Calculated properties

Task: estimate the Stillinger-Weber (force field) result for S2SeTeZn4 (space group P1) (ordering with P1 symmetry, 54% of pairs unlike).
Answer: ΔE vs. Cm order -0.175 meV per atom

Task: estimate the PET-OMat-S (machine-learned potential) result for Ge2PbSi (space group Cm) (ordering with P1 symmetry, 50% of pairs unlike).
Answer: ΔE vs. Cm order 44.67 meV per atom